Compound & Space group & System & Method & Remark & Result \\
\hline
CdSe$_{2}$C$_{2}$N$_{2}$ & P2$_{1}$/c & gap: HSE06, wavelength: 589, thickness: 500 & an independent-particle absorption spectrum (r2SCAN, shifted to HSE06's gap) & on HSE06's gap & linear absorption coefficient at a wavelength of 589 nm 0.00 per μm; theoretical maximum solar cell efficiency for a film 500 nm thick 0.0 %; optical constant n at 589 nm 2.08; Δn at 589 nm 0.452; Abbe value 18.7 \\
Rb2Y2W3O13 & C2/c & gap: HSE06, wavelength: 589, thickness: 500 & r2SCAN with independent particles and HSE06's gap & - & linear absorption coefficient at a wavelength of 589 nm 0.00 per μm \\
Ge$_{9}$N$_{8}$Se$_{2}$S$_{4}$ & Pma2 & - & r2SCAN with independent particles and HSE06's gap & - & linear absorption coefficient at a wavelength of 589 nm 0.00 per μm \\
Nb$_{3}$Ga$_{7}$Ca$_{6}$O$_{24}$ & R$\bar{3}$c & - & r2SCAN with independent particles and HSE06's gap & - & linear absorption coefficient at a wavelength of 589 nm 0.00 per μm \\